1. V5Mo2 intermetallic, thin film exposing the (100) face, thickness ≈ 9 Å, indexed as {332} in the underlying cubic cell, Cr substituted for the outermost V: DFT (PBEsol) mean distance to the closest neighbouring atom 2.455 Å, thickness d from the bottommost to the topmost atom 7.649 Å, nearest-neighbour distance from a substitution site to the rest of the slab 2.290 Å
2. thortveitite-type Sc2Ge2O7, Ag on the Ge site, 1-in-6 replacement: DFT (PBEsol) ΔE_sub 7.2 eV
3. ordered MgGa4.5Al0.5 (P4/mmm), neutral Ga vacancy (site 1 of 4), supercell size: 24 atoms: optB88-vdW density of electronic states g(E) within roughly 0.4 eV on either side of the Fermi level 0.392 states/eV per atom
4. Hg3STe2 (Imm2): DFT-LDA mean atomic volume 31 A^3/atom
5. ordered TaVSi2As1.5P0.5 (I4mm): HSE06 hybrid DFT calculated E_g 0.0 eV
6. W3Ag (Immm), (010) surface, 4.4 Å film: DFT (PBEsol) (remark: doubtful) density of electronic states g(E) within roughly 0.2 eV on either side of the Fermi level 0.847 states/eV per atom
7. Cs7Fe4F15 (P21/c): DFT (PBEsol) calculated widest band gap in the vicinity of the Fermi level 0.790 eV, calculated ε(lowest unoccupied) − ε(highest occupied) 0.048 eV
8. ordered CaBiO2I0.25Br0.25Cl0.5 (Cm): optB88-vdW (remark: doubtful: it includes the strain energy of another functional's geometry) formation energy from the elements -2.3 eV per atom